First-principles data

formula	case	method	remark	result
C_i in bcc W at the asymmetric Σ75 GB (3 4̄ 0)/(2 1̄1 10), 52.2°	site ranked 17 of 135 by stability with a machine-learned interatomic potential (1 = most stable), 0.66 solute atoms/nm²	r2SCAN + Landauer transport	this method missed its lab check on pure metals' clean boundaries	specific resistance added to the clean boundary's -0.005 fΩ m²; specific resistance 1.62 fΩ m²; mean electron reflection probability (incident from the (3 -4 0) grain) 56.7 %; mean electron reflection probability (incident from the (2 -11 10) grain) 57.1 %; Landauer conductance per area 0.3513 ×10¹⁵ S/m²
amorphous In-Ga-Zn-O (In:Ga:Zn = 1:1:2)	Zn atom (bonded to 4 O; 2.94 Å from the defect) at interstitial H (charge -1; as H on metal; nearest metals Zn at 1.7 Å, In at 1.9 Å, Zn at 2.3 Å, Zn at 2.9 Å and Ga at 3.1 Å)	HSE06 on r2SCAN geometries	such values missed their lab check; a learned potential made the glass; usually not the lowest form at this charge; includes a lasting rearrangement of the glass	quadrupole coupling C_Q of ⁶⁷Zn 28.9 MHz